Computed values

| Compound | Symmetry | Theory | Remark | E_f [eV per atom] |
|---|---|---|---|---|
| K2 Na2 Po1 Te1 | P4/nmm, No. 129 | DFT (LDA) | - | -1.01 |
| BaCaTi2O6 | Amm2 | vdW-DF-C09 | doubtful: it includes the strain energy of another functional's geometry | -3.52 |